When a Cl atom (bonded to 2 Zn of the surface; accepting an H bond from O) of reacted HCl (split into Cl (on Zn) and H (on O)) on hydroxylated wurtzite ZnO(0001) (5.6 bridging OH/nm²) (adsorbate coverage of 0.92 per nm²) is calculated with r2SCAN+rVV10 (remark: the slab has an unscreened polarization field; other products may be lower), the minimum adsorbate–substrate bond length d(Cl–Zn) is 2.50 angstrom, the d_max(Cl–Zn_surf) is 2.54 angstrom, the H···A contact length of the accepted hydrogen bond (D = O) is 2.33 angstrom and the height z (z = 0 at the top heavy atom of the adsorbate-free surface) is 0.6 angstrom.